DFT results

DFT-r2SCAN predicts that the (10-10) surface of MgPd3Cu2 in P-3m1 (14.7 Å film) has a work function φ of 4.55 eV. r2SCAN-L predicts that V$_{Ti}^{0}$ (14-fold site) in tetragonal ScTi$_{4}$Rh$_{5}$ in P4/mmm (40-atom simulation cell) has an average DOS within approximately ±0.4 eV of the Fermi level of 0.987 states/eV per atom.